Simulation summary

Crystal  System  Theory  Calculated widest gap near the Fermi level [eV]  Calculated gap between filled and empty levels [eV]
GaInTe₂  2D slab  HSE06@PBE  2.179  2.179